Simulation summary

diffusion Monte Carlo on cohesion (with LDA's fixed nodes) run on Ca6Y2O9 in P-3m1, #164 finished: E_coh (DMC) = 5.96 eV atom⁻¹
diffusion Monte Carlo on cohesion (with LDA's fixed nodes) run on anatase-type ZrO2 in I41/amd, #141 finished: E_coh (DMC) = 7.58 eV atom⁻¹; vs experiment: ZrO2 (phase not stated): cohesive energy = 7.7 eV per atom (heat of atomization, solid oxide)